First-principles data

* KNaAl2O(BO3)2 (C2), window: 50 120: DFT (r2SCAN) strongest IR peak position (50–120 cm⁻¹) 99 cm^-1, maximum IR mode intensity (50–120 cm⁻¹) 115 km/mol per formula unit, total IR intensity per unit volume between 50 and 120 cm⁻¹ 0.98 km/mol per Å³, intensity of the strongest IR band in the 50–120 cm⁻¹ region relative to the total IR intensity at all frequencies 1 %, frequency of the highest optical mode at q = 0 neglecting LO–TO splitting 1297 cm^-1